Calculated properties

[r²SCAN] amorphous InGaZnO4 of low density (5.53 g/cm³), O atom (bonded to 1 In, 1 Ga and 1 Zn; 3.20 Å from the defect) at interstitial H (charge -1; as H on metal; nearest metals Zn at 1.7 Å, In at 1.9 Å, Zn at 2.9 Å, In at 2.9 Å and In at 3.4 Å) (remark: such values missed their lab check; a learned potential made the glass; usually not the lowest form at this charge): quadrupole coupling C_Q of ¹⁷O = 5.25 MHz, field-gradient asymmetry η = 0.57